Simulation summary

formula	system	theory	remark	net GPC (Ru, 100 °C) [atoms/nm²]	net GPC (Ru, 200 °C) [atoms/nm²]	net GPC (Ru, 300 °C) [atoms/nm²]
thermal ALD of Ru on Ru(0001) from Ru(tmm)(CO)3, then O2	doses: 10 Pa for 2 s then 100 Pa for 10 s, with 5 s purges, tmm: trimethylenemethane	a mean-field microkinetic model on rev-vdW-DF2 (worse than guessing on published processes)	this model missed its lab check; the model has no sink for the precursor's carbon, so any that stays limits growth; self-limited growth	2.5	3.8	4.0